DFT results

Formula	Space group	System	Method	Result
rhombohedral NiCoSi4	R-3m, #166	Pt on the Ni site (Pt_{Ni}), 1 in every 4 substituted	PBE	length of lattice vector a 3.841 Å; c lattice constant 18.89 Å; average distance from the dopant site to its 8 nearest neighbors 2.467 Å; change in average atomic volume 3.212 %
SnGe	R-3m	-	PBE	length of lattice vector a 4.392 Å; c lattice constant 21.83 Å; volumetric mass density 5.229 g/cc; avg. NN distance rNN 2.662 Å; closest contact distance among atoms other than hydrogen 2.634 Å
trigonal CdHgSe2	P3m1, #156	-	PBE	length of lattice vector a 4.413 Å; c lattice constant 7.202 Å
orthorhombic TaWN2	Imm2, #44	-	PBE	length of lattice vector a 2.918 Å; b-axis lattice constant 11.55 Å; c lattice constant 5.037 Å